Calculated properties

Calculations on ordered W0.25Mo0.75S0.75Se1.25 [P3m1] (-3.6% equibiaxial strain in (0001), other strain components zero) with PBE+D3(BJ) yield a ⟨d_NN⟩ of 2.443 Å, a minimum distance from S to its nearest neighbors of 2.381 Å and a longest S bond length in the first coordination shell of 2.392 Å.
Calculations on ordered In0.5Al0.5Sb [P3m1] (same cell size and shape as GaAlSb2) with PBEsol yield a ⟨d_NN⟩ of 2.627 Å and a mean distance between the indium site and the 4 closest atoms of 2.710 Å.
With r2SCAN, we obtain for RuCo2NiSi8 [Cm] (sheared by +4.5% between the [001] and [010] axes) a ⟨d_NN⟩ of 2.305 Å, a minimum distance from Ru to its nearest neighbors of 2.394 Å and a longest Ru bond length in the first coordination shell of 2.435 Å.
With LDA, we obtain for ordered In0.5Ga0.5Bi [R3m] (same cell size and shape as InGaSb2) a ⟨d_NN⟩ of 2.664 Å and a mean distance between the bismuth site and the 4 closest atoms of 2.704 Å.
With PBE, we obtain for TiCoAg2Al2 [Amm2] (on the lattice of TiCoPt2Al2) a ⟨d_NN⟩ of 2.580 Å and a mean distance between the silver site and the 12 closest atoms of 2.744 Å.
Calculations on Cs2AuAsCl6 [P4/mmm] (same cell size and shape as Cs2AuSbCl6) with PBEsol yield a ⟨d_NN⟩ of 2.780 Å and a mean distance between the arsenic site and the 6 closest atoms of 2.562 Å.
Calculations on LaNdCuO4 [I4mm] (uniaxially strained by -2.4% along [110], zero transverse strain) with PBE yield a ⟨d_NN⟩ of 2.173 Å, a minimum distance from Cu to its nearest neighbors of 1.969 Å and a longest Cu bond length in the first coordination shell of 1.969 Å.
With PBE+D3(BJ), we obtain for ordered NbWS3.5Se0.5 [Pm] (uniaxially strained by -3.6% along [100], zero transverse strain) a ⟨d_NN⟩ of 2.417 Å, a minimum distance from Se to its nearest neighbors of 2.520 Å and a longest Se bond length in the first coordination shell of 2.567 Å.
Calculations on orthorhombic YCrO3 (sheared by +2.4% between the [100] and [001] axes) with PBEsol (remark: not the ground state) yield a ⟨d_NN⟩ of 2.022 Å, a minimum distance from O to its nearest neighbors of 1.964 Å and a longest O bond length in the first coordination shell of 2.281 Å.
With PBE, we obtain for Mg6BSi2 [P-62m] (same cell size and shape as Ti6BSi2) a ⟨d_NN⟩ of 2.501 Å and an average distance from the Mg site to the atoms in its nearest-neighbour shell of 2.722 Å.
Calculations on Cu3N [P6322] (same cell size and shape as Ni3N) with PBE yield a ⟨d_NN⟩ of 1.930 Å and a mean distance between the copper site and the 2 closest atoms of 1.930 Å.
Calculations on SiAs2CSe5 [P3m1] (same cell size and shape as GeAs2CSe5) with rev-vdW-DF2 yield a ⟨d_NN⟩ of 2.553 Å and a mean distance between the silicon site and the 6 closest atoms of 2.654 Å.
With r2SCAN, we obtain for Sr2ZrSnO6 [I4/m] (+1.5% biaxial strain in the (001) plane, other dimensions held) a ⟨d_NN⟩ of 2.191 Å, a minimum distance from O to its nearest neighbors of 2.057 Å and a longest O bond length in the first coordination shell of 2.109 Å.
Calculations on a 2D form of In2Te3 (ε_biax = -2% in plane) with PBEsol yield a ⟨d_NN⟩ of 2.887 Å, a vertical height h between the lowest and highest atoms of 7.123 Å, a minimum distance from Te to its nearest neighbors of 2.838 Å and a longest Te bond length in the first coordination shell of 3.084 Å.
With r2SCAN, we obtain for Pb3Si5 [Pmm2] (uniaxially strained by +1% along [100], zero transverse strain) a ⟨d_NN⟩ of 2.513 Å, a minimum distance from Si to its nearest neighbors of 2.412 Å and a longest Si bond length in the first coordination shell of 2.671 Å.
Calculations on PtNi3SiGe3 [Pm] (sheared by +1.5% between the [100] and [010] axes) with PBE yield a ⟨d_NN⟩ of 2.373 Å, a minimum distance from Si to its nearest neighbors of 2.330 Å and a longest Si bond length in the first coordination shell of 2.840 Å.
With PBEsol, we obtain for MgGeN2 [P3m1] (-2.25% equibiaxial strain in (0001), other strain components zero) a ⟨d_NN⟩ of 1.863 Å and a longest N bond length in the first coordination shell of 2.120 Å.
Calculations on Ta2WMo2 [Fmmm] (+1.6% uniaxial strain along [001], other dimensions held) with PBEsol yield a ⟨d_NN⟩ of 2.744 Å, a minimum distance from Mo to its nearest neighbors of 2.691 Å and a longest Mo bond length in the first coordination shell of 3.230 Å.
Calculations on NaSb [P4/mmm] (+2% equibiaxial strain in (001), other strain components zero) with PBEsol yield a ⟨d_NN⟩ of 3.302 Å, a minimum distance from Sb to its nearest neighbors of 3.302 Å and a longest Sb bond length in the first coordination shell of 3.351 Å.
Calculations on 1T-TiSe2 [P-3m1] (+1% biaxial strain in the (0001) plane, other dimensions held) with PBE+D3(BJ) yield a ⟨d_NN⟩ of 2.549 Å, a minimum distance from Ti to its nearest neighbors of 2.549 Å and a longest Ti bond length in the first coordination shell of 2.549 Å.
Calculations on SbVSe4 [P63/mmc] (-3.6% equibiaxial strain in (0001), other strain components zero) with PBE+D3(BJ) yield a ⟨d_NN⟩ of 2.627 Å, a minimum distance from V to its nearest neighbors of 2.489 Å and a longest V bond length in the first coordination shell of 2.489 Å.
Calculations on Eu2PtAu [Fm-3m] (+2.4% equibiaxial strain in (001), other strain components zero) with PBEsol yield a ⟨d_NN⟩ of 3.146 Å, a minimum distance from Au to its nearest neighbors of 3.146 Å and a longest Au bond length in the first coordination shell of 3.146 Å.
Calculations on K4ZnP2 [R-3m] (+1.5% shear strain between [0001] and [1-100]) with r2SCAN yield a ⟨d_NN⟩ of 2.825 Å, a minimum distance from Zn to its nearest neighbors of 2.194 Å and a longest Zn bond length in the first coordination shell of 2.194 Å.
With PBEsol, we obtain for hexagonal La2O2S (uniaxially strained by +2.4% along [0001], zero transverse strain) a ⟨d_NN⟩ of 2.535 Å, a minimum distance from La to its nearest neighbors of 2.407 Å and a longest La bond length in the first coordination shell of 2.434 Å.